The band of the Si-O stretch of OH bonded to Si (mixed with the bend of OH bonded to Si; motion of the slab's own bonds; 5 modes per cell) at the reacting site before the step O-H* + Ir(EtCp)(cod) → O-Ir(cod)* + EtCpH (cod = 1,5-cyclooctadiene) on α-cristobalite SiO$_2$(101) slab bearing 4.9 single silanols (≡Si-OH) per square nanometer of surface (1.6 nm² cell) was studied in r2SCAN+rVV10 (remark: not checked against measurements), where its infrared intensity (per cell, field normal to the surface) equals 370 km/mol.